DFT results

## HCOOH adsorbed on the Ir(211) surface with 1.6 preadsorbed acetylacetonate ligands per nm², 1.82 nm² cell, acac: acetylacetonate
rev-vdW-DF2 results
remark: this method missed its lab check on clean surfaces; the layer rearranges into a lower form than its reference; the search may have missed a lower arrangement of the layer; the clean surface's cell may differ in width
change in adsorption energy relative to the clean surface (positive = weaker binding): 0.12 eV

## amorphous SiO2 with 4.1 OH per nm², band of the rock of CH2 bonded to C and N (mixed with the rock of CH3 bonded to C; rock of CH3 bonded to N; the higher in wavenumber of 2 such; one mode per cell) at the reacting site before the step O-H* + (O)2Hf(NEtMe)2* → (O)3Hf(NEtMe)* + HNEtMe (earlier: Hf(NEtMe)4 binds at O-H and loses NEtMe as HNEtMe, then the grafted group loses NEtMe as HNEtMe to another O-H), 1.5 nm² cell
r2SCAN+rVV10 results
remark: such values missed their lab check in r2SCAN+rVV10; one small patch, and a learned potential made the glass
ω_harm: 1165 cm^-1

## Ni on S's site in free-standing monolayer 1T-SnS2
r2SCAN+rVV10 results
remark: the same atoms are lower as another defect; such values missed their lab check
(0/-) charge transition level above the VBM: 2.02 eV
(0/-) charge transition level below the CBM: -0.07 eV
(0/-1) charge transition level relative to the vacuum level: -5.09 eV

## reaction Ru(PhEt)(chd)* → Ru(cyclo[CH2CHCHCHCHCH])(PhEt)* + H* on Ru(10-15) precovered with 5.9 CO per nm², 1.69 nm² cell, PhEt: ethylbenzene, chd: 1,3-cyclohexadiene
RPBE//rev-vdW-DF2 results
transition-state energy referenced to the vapour-phase reactant: 1.21 eV
transition-state destabilization relative to the clean surface, both energies referenced to the gas (positive = less stable): 3.20 eV

## antipolar Pbca-HfO2 with 6.25% of the host cations replaced by yttrium and 1.56% of the oxygen sites left vacant to compensate, epitaxially strained to the (001) plane of the polar phase at -3% biaxial strain, in its own lowest-energy orientation, single Hf30Y2O63 SQS
DFT-r2SCAN results
remark: not checked against measurements
shortest pseudocubic lattice parameter: 4.894 Å
intermediate axis length of the pseudocubic unit cell: 5.103 Å
longest edge of the pseudocubic cell: 5.298 Å

## isolated Ag adatom on 2 ML of pseudomorphic Ag on Pt(111)
transition-state theory on r2SCAN+rVV10 with PBEsol's prefactor results
remark: not checked against measurements; the slab's magnetism may be an artefact; the added element's arrangement is assumed; only a scale, as the barrier is under 3 kT
k_hop per path along the easiest direction (T = 25 °C): 2.9e+11 s⁻¹
k_hop per path along the easiest direction (T = 100 °C): 3.9e+11 s⁻¹
k_hop per path along the easiest direction (T = 250 °C): 5.5e+11 s⁻¹
k_hop per path along the easiest direction (T = 400 °C): 6.6e+11 s⁻¹

## cassiterite (stannic oxide), Pd_Sn center, charge -1, spin 1/2, about C2h symmetry, nucleus: Sn with 6 O at 2.00 to 2.08 Å, 3.19 Å from the atom with the most spin, mean of 2 alike
DFT-HSE06 results
remark: the isotropic part lacks core polarization
¹¹⁹Sn isotropic hyperfine parameter: 92.1 MHz
anisotropic ¹¹⁹Sn hyperfine coupling constant b (A∥ = a + 2b): -5.70 MHz

## baddeleyite-type hafnium dioxide, N_O-Li_i pair, charge +1, spin 1/2, on the O site with 3 Hf at a mean 2.08 Å, about C1 symmetry, nucleus: Hf with 6 O at 2.03 to 2.25 Å and 1 N at 2.22 Å, 2.22 Å from the atom with the most spin
DFT-HSE06 results
remark: this charge is never the stable one; the isotropic part lacks core polarization
smallest-magnitude principal value of the ¹⁷⁷Hf hyperfine tensor: -9.47 MHz
intermediate-magnitude principal value of the ¹⁷⁷Hf hyperfine tensor: -11.1 MHz
¹⁷⁷Hf HFC principal value A_ii (greatest in magnitude): -12.4 MHz